tetragonal CN₂Nb₄ (I4/mmm)
functional: PET-OMAD-S (machine-learned potential)
lowest optical phonon at the zone centre (negative if imaginary): 132.0 cm⁻¹

trigonal Al₂CNTi₄ (P3̄m1), Al-site Si, 1-in-8 replacement
functional: PBEsol
density of states within about 0.4 eV of the Fermi level: 0.419 states/eV per atom

wurtzite CuI(101̄0) surface, 14.5 Å slab
functional: HSE06
ionization energy: 5.5 eV
experiment: CuI (F-43m): ionisation energy = 6 eV (photoemission threshold)

orthorhombic ordered BaZr₀.₅Ti₀.₅O₃ (Amm2), neutral interstitial Ba, supercell size: 30 atoms, reference: pure elements
functional: SevenNet-0 (machine-learned potential)
formation energy: 8.0 eV